At the DD-PBE0 on HSE06 geometries level, a defect pair of oxygen-site chlorine and zirconium-site calcium (Cl<sub>O</sub>–Ca<sub>Zr</sub>) in monoclinic ZrO<sub>2</sub> (charge -2, spin 1/2, on the O site with 3 Zr at a mean 2.09 Å, about C1 symmetry, nucleus: O with 4 Zr at 2.12 to 2.37 Å, 2.13 Å from the atom with the most spin) shows a Fermi contact hyperfine coupling a<sub>iso</sub> of ¹⁷O of 2.16 MHz, a ¹⁷O anisotropic HFCC A<sub>aniso</sub> (A∥ = A<sub>iso</sub> + 2A_aniso) of -5.96 MHz, a ¹⁷O C<sub>Q</sub> of 0.28 MHz and a ∫(ρ↑ − ρ↓) dV over the atom's Voronoi cell of 0.068 electrons. According to r²SCAN on HSE06 geometries, a defect pair of a vacancy on the oxygen sublattice and silicon-site aluminum (V<sub>O</sub>–Al<sub>Si</sub>) in zircon-type ZrSiO<sub>4</sub> (charge 0, spin 1/2, about Cs symmetry, nucleus: O with 1 Al at 1.72 Å and 2 Zr at 2.05 to 2.22 Å, 1.72 Å from the atom with the most spin, mean of 2 alike) (remark: in a test radical the isotropic part was over 25% off the all-electron value) has a Fermi contact hyperfine coupling a<sub>iso</sub> of ¹⁷O of -14.8 MHz and a ¹⁷O anisotropic HFCC A<sub>aniso</sub> (A∥ = A<sub>iso</sub> + 2A_aniso) of -3.70 MHz. At the HSE06 level, a defect pair of oxygen-site nitrogen and germanium-site arsenic (N<sub>O</sub>–As<sub>Ge</sub>) in rutile GeO<sub>2</sub> (charge +1, spin 1/2, about Cs symmetry, nucleus: O with 3 Ge at 1.87 to 1.91 Å, 2.69 Å from the atom with the most spin, mean of 2 alike) shows a Fermi contact hyperfine coupling a<sub>iso</sub> of ¹⁷O of -5.28 MHz, a ¹⁷O anisotropic HFCC A<sub>aniso</sub> (A∥ = A<sub>iso</sub> + 2A_aniso) of -3.46 MHz, a ¹⁷O C<sub>Q</sub> of 7.92 MHz, a η<sub>Q</sub> of 0.11, a ∫(ρ↑ − ρ↓) dV over the atom's Voronoi cell of 0.018 electrons and a net s-electron spin within the atom's projector augmented-wave sphere of 0.001 electrons. At the r²SCAN on HSE06 geometries level, a defect pair of a vacancy on the magnesium sublattice and oxygen-site fluorine (V<sub>Mg</sub>–F<sub>O</sub>) in cubic MgO (Fm-3m) (charge +2, spin 3/2, about C2v symmetry, nucleus: O with 6 Mg at 2.08 to 2.14 Å, 5.12 Å from the atom with the most spin, mean of 2 alike) (remark: HSE06, which gave the structure, may spread the hole too far; in a test radical the isotropic part was over 25% off the all-electron value) shows a Fermi contact hyperfine coupling a<sub>iso</sub> of ¹⁷O of -1.36 MHz and a ¹⁷O anisotropic HFCC A<sub>aniso</sub> (A∥ = A<sub>iso</sub> + 2A_aniso) of -2.03 MHz. At the HSE06 level, titanium-site rhodium (Rh<sub>Ti</sub>) in tetragonal SrTiO<sub>3</sub> (I4/mcm) (charge +1, spin 1, about C1 symmetry, nucleus: O with 1 Rh at 1.86 Å, 1 Ti at 2.14 Å and 2 Sr at 2.68 to 2.75 Å, 1.86 Å from the atom with the most spin) (remark: some of the distortion may be the host's own) shows a Fermi contact hyperfine coupling a<sub>iso</sub> of ¹⁷O of -11.6 MHz, a ¹⁷O anisotropic HFCC A<sub>aniso</sub> (A∥ = A<sub>iso</sub> + 2A_aniso) of 12.9 MHz, a ¹⁷O C<sub>Q</sub> of -3.82 MHz, a η<sub>Q</sub> of 0.02, a ∫(ρ↑ − ρ↓) dV over the atom's Voronoi cell of 0.308 electrons and a net s-electron spin within the atom's projector augmented-wave sphere of 0.005 electrons. According to DD-PBE0 on HSE06 geometries, Y on Hf's site next to interstitial H in HfSiO4 (I41/amd) (charge -1, spin 1/2, about C1 symmetry, nucleus: O with 1 Si at 1.63 Å, 1 Hf at 2.09 Å and 1 Y at 2.41 Å, 1.9 Å from the atom with the most spin) (remark: this charge is never the stable one) has a Fermi contact hyperfine coupling a<sub>iso</sub> of ¹⁷O of -60.1 MHz, a ¹⁷O anisotropic HFCC A<sub>aniso</sub> (A∥ = A<sub>iso</sub> + 2A_aniso) of -24.0 MHz, a ¹⁷O C<sub>Q</sub> of -3.27 MHz and a ∫(ρ↑ − ρ↓) dV over the atom's Voronoi cell of 0.135 electrons. According to HSE06, a defect pair of a vacancy on the oxygen sublattice and aluminum-site yttrium (V<sub>O</sub>–Y<sub>Al</sub>) in corundum (Al<sub>2</sub>O<sub>3</sub>) (charge +1, spin 1/2, about C1 symmetry, nucleus: O with 4 Al at 1.88 to 2.09 Å, 1.94 Å from the atom with the most spin) has a Fermi contact hyperfine coupling a<sub>iso</sub> of ¹⁷O of -18.5 MHz, a ¹⁷O anisotropic HFCC A<sub>aniso</sub> (A∥ = A<sub>iso</sub> + 2A_aniso) of -4.06 MHz, a ¹⁷O C<sub>Q</sub> of 1.18 MHz, a η<sub>Q</sub> of 0.73, a ∫(ρ↑ − ρ↓) dV over the atom's Voronoi cell of 0.030 electrons and a net s-electron spin within the atom's projector augmented-wave sphere of 0.002 electrons. At the r²SCAN on HSE06 geometries level, a defect pair of oxygen-site sulfur and silicon-site hafnium (S<sub>O</sub>–Hf<sub>Si</sub>) in α-quartz SiO<sub>2</sub> (P3<sub>2</sub>21) (charge +3, spin 1/2, about C1 symmetry, nucleus: O with 2 Si at 1.62 to 1.63 Å, 2.78 Å from the atom with the most spin) (remark: in a test radical the isotropic part was over 25% off the all-electron value) shows a Fermi contact hyperfine coupling a<sub>iso</sub> of ¹⁷O of -21.3 MHz and a ¹⁷O anisotropic HFCC A<sub>aniso</sub> (A∥ = A<sub>iso</sub> + 2A_aniso) of -6.86 MHz. According to r²SCAN on HSE06 geometries, a defect pair of lanthanum-site germanium and lanthanum-site aluminum (Ge<sub>La</sub>–Al<sub>La</sub>) in hexagonal La<sub>2</sub>O<sub>3</sub> (P-3m1) (charge 0, spin 1/2, about C1 symmetry, nucleus: O with 5 La at 2.43 to 2.80 Å, 3.11 Å from the atom with the most spin, mean of 2 alike) (remark: this charge is never the stable one; in a test radical the isotropic part was over 25% off the all-electron value) has a Fermi contact hyperfine coupling a<sub>iso</sub> of ¹⁷O of -14.0 MHz and a ¹⁷O anisotropic HFCC A<sub>aniso</sub> (A∥ = A<sub>iso</sub> + 2A_aniso) of -5.31 MHz. According to PBEsol on HSE06 geometries, a defect pair of hafnium-site scandium and oxygen-site fluorine (Sc<sub>Hf</sub>–F<sub>O</sub>) in HfZrO<sub>4</sub> (Pc) (polar orthorhombic phase, Hf and Zr in alternate (001) planes, charge +1, spin 1/2, on the O site with 2 Hf and 1 Zr at a mean 2.11 Å, about C1 symmetry, nucleus: O with 2 Zr at 2.16 to 2.27 Å and 1 Sc at 2.25 Å, with the most spin) (remark: a lower, rearranged state exists) has a Fermi contact hyperfine coupling a<sub>iso</sub> of ¹⁷O of -21.3 MHz, a ¹⁷O anisotropic HFCC A<sub>aniso</sub> (A∥ = A<sub>iso</sub> + 2A_aniso) of -79.3 MHz, a ¹⁷O C<sub>Q</sub> of -8.01 MHz and a ∫(ρ↑ − ρ↓) dV over the atom's Voronoi cell of 0.536 electrons. At the HSE06 level, titanium-site cobalt (Co<sub>Ti</sub>) in anatase (TiO<sub>2</sub>) (charge 0, spin 1/2, about C2v symmetry, nucleus: O with 2 Ti at 1.90 to 1.98 Å and 1 Co at 1.91 Å, 1.91 Å from the atom with the most spin, mean of 2 alike) (remark: a lower, rearranged state exists) shows a Fermi contact hyperfine coupling a<sub>iso</sub> of ¹⁷O of 4.01 MHz, a ¹⁷O anisotropic HFCC A<sub>aniso</sub> (A∥ = A<sub>iso</sub> + 2A_aniso) of 4.24 MHz, a ¹⁷O C<sub>Q</sub> of -5.00 MHz, a η<sub>Q</sub> of 0.26, a ∫(ρ↑ − ρ↓) dV over the atom's Voronoi cell of -0.035 electrons and a net s-electron spin within the atom's projector augmented-wave sphere of -0.001 electrons. According to DD-PBE0 on HSE06 geometries, a defect pair of the lithium interstitial and gallium-site iron (Li<sub>i</sub>–Fe<sub>Ga</sub>) in beta-Ga<sub>2</sub>O<sub>3</sub> (C2/m) (charge +1, spin 5/2, on the Ga site with 6 O at a mean 2.00 Å, about C1 symmetry, nucleus: O with 2 Ga at 1.83 to 1.96 Å and 1 Fe at 1.94 Å, 1.94 Å from the atom with the most spin) has a Fermi contact hyperfine coupling a<sub>iso</sub> of ¹⁷O of -13.7 MHz, a ¹⁷O anisotropic HFCC A<sub>aniso</sub> (A∥ = A<sub>iso</sub> + 2A_aniso) of -2.60 MHz, a ¹⁷O C<sub>Q</sub> of 4.41 MHz and a ∫(ρ↑ − ρ↓) dV over the atom's Voronoi cell of 0.144 electrons. According to HSE06, a defect pair of hafnium-site magnesium and oxygen-site fluorine (Mg<sub>Hf</sub>–F<sub>O</sub>) in ferroelectric orthorhombic HfO<sub>2</sub> (charge 0, spin 1/2, on the O site with 3 Hf at a mean 2.10 Å, about C1 symmetry, nucleus: O with 3 Hf at 2.02 to 2.21 Å, 2.6 Å from the atom with the most spin) (remark: this charge is never the stable one; the electron may be partly the host's own) has a Fermi contact hyperfine coupling a<sub>iso</sub> of ¹⁷O of -12.6 MHz, a ¹⁷O anisotropic HFCC A<sub>aniso</sub> (A∥ = A<sub>iso</sub> + 2A_aniso) of -11.4 MHz, a ¹⁷O C<sub>Q</sub> of 1.90 MHz, a η<sub>Q</sub> of 0.57, a ∫(ρ↑ − ρ↓) dV over the atom's Voronoi cell of 0.064 electrons and a net s-electron spin within the atom's projector augmented-wave sphere of 0.002 electrons. According to HSE06, a defect pair of arsenic-site silicon and arsenic-site oxygen (Si<sub>As</sub>–O<sub>As</sub>) in zinc-blende GaAs (F-43m) (charge -1, spin 1/2, about C1 symmetry, nucleus: O with 3 Ga at 1.98 to 2.04 Å, part of the defect, 3.05 Å from the atom with the most spin) (remark: this charge is never the stable one) has a Fermi contact hyperfine coupling a<sub>iso</sub> of ¹⁷O of -121 MHz, a ¹⁷O anisotropic HFCC A<sub>aniso</sub> (A∥ = A<sub>iso</sub> + 2A_aniso) of -6.22 MHz, a ¹⁷O C<sub>Q</sub> of 7.05 MHz, a η<sub>Q</sub> of 0.13, a ∫(ρ↑ − ρ↓) dV over the atom's Voronoi cell of 0.083 electrons and a net s-electron spin within the atom's projector augmented-wave sphere of 0.013 electrons. At the DD-PBE0 on HSE06 geometries level, a defect pair of indium-site tin and oxygen-site carbon (Sn<sub>In</sub>–C<sub>O</sub>) in bixbyite In<sub>2</sub>O<sub>3</sub> (Ia-3) (charge 0, spin 1/2, on the In site with 6 O at a mean 2.18 Å, about C1 symmetry, nucleus: O with 4 In at 2.12 to 2.32 Å, 2.98 Å from the atom with the most spin) shows a Fermi contact hyperfine coupling a<sub>iso</sub> of ¹⁷O of -19.4 MHz, a ¹⁷O anisotropic HFCC A<sub>aniso</sub> (A∥ = A<sub>iso</sub> + 2A_aniso) of -8.28 MHz, a ¹⁷O C<sub>Q</sub> of 3.17 MHz and a ∫(ρ↑ − ρ↓) dV over the atom's Voronoi cell of 0.045 electrons. According to DD-PBE0 on HSE06 geometries, Ag on Zn's site next to a vacancy of Zn in wurtzite ZnO (P63mc) (charge +1, spin 1, about C1 symmetry, nucleus: O with 3 Zn at 1.92 to 1.93 Å, 3.45 Å from the atom with the most spin) (remark: the ground state is unsure) has a Fermi contact hyperfine coupling a<sub>iso</sub> of ¹⁷O of -6.13 MHz, a ¹⁷O anisotropic HFCC A<sub>aniso</sub> (A∥ = A<sub>iso</sub> + 2A_aniso) of -4.38 MHz, a ¹⁷O C<sub>Q</sub> of 2.03 MHz and a ∫(ρ↑ − ρ↓) dV over the atom's Voronoi cell of 0.065 electrons.